Simulation summary

CoInZn (space group Pmmm); DFT-r2SCAN; first-neighbor distance r(Co–Zn) 2.50 Å; first-neighbor distance r(Co–In) 2.61 Å
Ba2Ge4NiZn3 (space group P-4m2); DFT-r2SCAN; absorption cross section per unit volume of a small sphere in water from 400 to 700 nm 19 μm²/μm³; absorption cross section per unit volume of a small sphere in water from 700 to 1350 nm 6.9 μm²/μm³
Al2Br8In (space group C2/m); r2SCAN+rVV10; electron effective mass at 3° from the normal to the bc plane 2.4 m_0; me* along b 12 m_0; electron effective mass along a direction 3° from [001] 16 m_0
Al2GaY6 (space group Immm); DFT-r2SCAN; cell volume per atom 27.6 Å^3/atom
GaY2Zn (space group P4/mmm); DFT-r2SCAN; density of states at the Fermi energy 0.60 per eV per atom
Rh7Ir4Pt (space group P-1); DFT-r2SCAN; rhodium 4d density of states at the Fermi energy per eV per rhodium atom 1.13; iridium 5d density of states at the Fermi energy per eV per iridium atom 0.93; platinum 5d density of states at the Fermi energy per eV per platinum atom 0.73
Gd3O12Sc5 (space group Ia-3d); DFT-r2SCAN; formation energy per atom -3.72 eV per atom
InPd2Zr2 (space group P4_2/mnm); DFT-r2SCAN; imaginary dielectric function ε2 (interband only) at 3 eV 14; imaginary dielectric function ε2 (interband only) at 5 eV 11
CuHfInMg (space group P4mm); DFT-r2SCAN; absorption cross section per unit volume of a small sphere in water from 400 to 700 nm 11 μm²/μm³; absorption cross section per unit volume of a small sphere in water from 700 to 1350 nm 5.9 μm²/μm³
Co4LaO12Sr3 (space group Pm); r2SCAN+U; formation energy per atom -2.09 eV per atom
SrCa3S4 (space group P4/mmm); r2SCAN + SOC; split-off energy Δso 0.096 eV; valence-band spin splitting 0.00 meV; coefficient α of the SOC-induced valence-band spin splitting 0.00 eV Å; conduction-band spin splitting 0.00 meV; spin-splitting strength α in the conduction band 0.00 eV Å
CrLu3Mg2S8 (space group R-3m); r2SCAN shifted to the HSE06 gap; calculated absorption threshold measured from the band-gap energy 0.34 eV; threshold energy for direct absorption of 10 per micrometer 3.09 eV; α_dir(589 nm) 0.00 per μm; photovoltaic efficiency limit of a 0.5 μm film from direct optical transitions 6.6 %
Y2AuGe (space group Amm2); DFT-r2SCAN; density of states at the Fermi energy 0.31 per eV per atom
AlAu3Sr4 (space group Pmm2); DFT-r2SCAN; strontium 4d density of states at the Fermi energy per eV per strontium atom 0.71; gold 5d density of states at the Fermi energy per eV per gold atom 0.057; aluminum 3p density of states at the Fermi energy per eV per aluminum atom 1.12
Ti3Zn2Ga2 (space group Cmmm); DFT-r2SCAN; electron occupation of the 4p subshell per gallium atom 2.6; mean energy of the filled gallium 4p states measured from the Fermi level -3.22 eV
AlGaO3 (space group Pna2_1); DFT-r2SCAN; B0 210 GPa
TaBS (space group R-3m); r2SCAN+rVV10; main component Vzz of the EFG tensor at Ta -10.4 ×10²¹ V/m²; asymmetry parameter of the electric field gradient at Ta 0.00; Ta NQCC (absolute value) 795 MHz; Ta NQR frequency ν_NQR (highest line) 170 MHz; main component Vzz of the EFG tensor at B -0.38 ×10²¹ V/m²; asymmetry parameter of the electric field gradient at B 0.00
huntite-type B4Fe3LaO12; r2SCAN+U; single-crystal elastic constant C11 316 GPa; single-crystal elastic constant C12 190 GPa; single-crystal elastic constant C13 111 GPa; single-crystal elastic constant C33 197 GPa; single-crystal elastic constant C44 50.8 GPa; single-crystal elastic constant C14 26.4 GPa
S3SeY4 (space group P6_3/mmc); DFT-r2SCAN; main component Vzz of the EFG tensor at Se 4.44 ×10²¹ V/m²; asymmetry parameter of the electric field gradient at Se 0.00
Al3Hf2Mg (space group P6_3/mmc); DFT-r2SCAN; net magnetic moment μ 0.10 μ_B/atom
nickelblödite (Na2Ni(SO4)2·4H2O); r2SCAN+U; mh* along a 9.5 m_0; hole effective mass along the b axis 12 m_0
AlFeIn2O6 (space group R3); r2SCAN+U; average net Bader charge per Fe atom 1.93 e; average net Bader charge per In atom 1.96 e; average net Bader charge per Al atom 2.59 e; average net Bader charge per O atom -1.41 e
Au3Pd (space group Pmmn); DFT-r2SCAN; unscreened Drude plasma energy 6.66 eV; minimum principal-axis bare plasma energy ħω_p,min 6.38 eV; lowest plasmon energy 22.62 eV; LSPR quality factor −ε′/ε″ (λ = 633 nm) 0.37; absorptance averaged over the solar spectrum in the opaque limit 34 %; visible light transmission (VLT) through a 10 nm film 30 %
LuAlO3 (space group I4/mcm); DFT-r2SCAN; electron occupation of the 5d subshell per lutetium atom 1.1; occupied Lu 5d band center relative to the valence band maximum -2.83 eV; electron occupation of the 4f subshell per lutetium atom 14; occupied Lu 4f band center relative to the valence band maximum -2.42 eV; electron occupation of the 3p subshell per aluminum atom 0.7; occupied Al 3p band center relative to the valence band maximum -4.04 eV
GaIr2Mg3 (space group Fd-3m); DFT-r2SCAN; unscreened Drude plasma energy 3.02 eV; lowest plasmon energy 17.94 eV; LSPR quality factor −ε′/ε″ (λ = 633 nm) 0.05; absorptance averaged over the solar spectrum in the opaque limit 43 %; visible light transmission (VLT) through a 10 nm film 25 %; average interband contribution to Im(ε) in the 800–2500 nm range 33
Br6Fr2KY (space group Fm-3m); r2SCAN+rVV10; average net Bader charge per Fr atom 0.89 e; average net Bader charge per K atom 0.82 e; average net Bader charge per Y atom 2.09 e; average net Bader charge per Br atom -0.78 e
Br6CuPu (space group C2/m); r2SCAN+U+rVV10; magnetic moment at the Cu site -0.47 Bohr magnetons; magnetic moment at the Pu site 4.06 Bohr magnetons
Ge2SbY5 (space group I4/mcm); DFT-r2SCAN; worst-axis ρ0λ 43.5 ×10⁻¹⁶ Ω m²; transport spin polarisation 41 %
NiCmO3 (space group Pnma); r2SCAN+U; electron occupation of the 3d subshell per nickel atom 8.1; mean energy of the filled nickel 3d states measured from the Fermi level -3.76 eV; per-atom curium 6d orbital population (occupied states) 1.2; band center ε_6d − EF of occupied Cm states -3.61 eV; per-atom curium 5f orbital population (occupied states) 7.1; band center ε_5f − EF of occupied Cm states -1.21 eV
Ba3Ge4Pt4 (space group Immm); DFT-r2SCAN; free-carrier plasma frequency 3.20 eV; rms electron group velocity at EF 4.26 ×10⁵ m/s; figure of merit ρ0λ 23.1 ×10⁻¹⁶ Ω m²; minimum plasma energy ħω_p 2.20 eV; plasma frequency along the direction where it is highest 3.76 eV; resistivity × MFP along the best axis 16.9 ×10⁻¹⁶ Ω m²
Ir2Sr5Zn5 (space group C2/m); DFT-r2SCAN; density of states at the Fermi energy 0.49 per eV per atom
Ba3CrO9Ti2 (space group C2/m); DFT-HSE06; calculated min. direct gap 1.80 eV